Calculated properties

La2Ni3Rh (R-3m), element: H / DFT (r2SCAN) / mean binding energy of hydrogen atoms occupying interstitial voids 0.27 eV/atom / volumetric swelling on hydrogen uptake 25.7 % / hydrogen uptake in atoms per formula unit 6 / energy of the H-filled structure relative to competing phases 118 meV/atom / volume increment on hydrogen uptake, ΔV/N_H 4.3 Å³
GdZnSn (P3m1, trigonal), element: H / DFT (r2SCAN) / mean binding energy of hydrogen atoms occupying interstitial voids 0.36 eV/atom / volumetric swelling on hydrogen uptake 1.8 % / energy of the H-filled structure relative to competing phases 30 meV/atom / volume increment on hydrogen uptake, ΔV/N_H 1.3 Å³ / mean binding energy of the H atoms taken up on filling 0.36 eV